First-principles data

amorphous SiO2 with 4.1 OH per nm², C atom (in a molecule with no bond to the surface; bonded to H, 2 C and Ru; C-C 1.42 Å, C-Ru 2.22 Å; one of 6 alike) of intact adsorbed (benzene)(1,3-cyclohexadiene)ruthenium, coverage 0.69 per nm² by r²SCAN+rVV10 (remark: one small patch, and a learned potential made the glass; the surface is metastable, as it has a lower form) -> length of the C–H bond 1.08 angstrom, height z (z = 0 at the top heavy atom of the adsorbate-free surface) -0.8 angstrom